third transition state of the Ge-O cleavage reaction in the aqueous etching of GeO2 by H3PO4 (modeled with the Ge(OGeH3)2(OH)-OGeH3 cluster), 3 further explicit waters, etchant at 1 mol/L, associative path; at this point: Ge-O breaks
functional: B3LYP-D4/C-PCM
length of the Ge–O bond to the leaving group: 2.516 Å
imag. freq. (abs. value): 71 cm-1